At the r2SCAN+rVV10 level, rhombohedral Bi2 Ge1 Te4 (R-3m) shows a mean on site force constant (Bi) of 73 N/m, a mean on site force constant (Ge) of 36 N/m and a mean on site force constant (Te) of 68 N/m.

According to r2SCAN+rVV10, monoclinic copper bromide (CuBr2) (C2/m) has a mean on site force constant (Cu) of 106 N/m and a mean on site force constant (Br) of 77 N/m.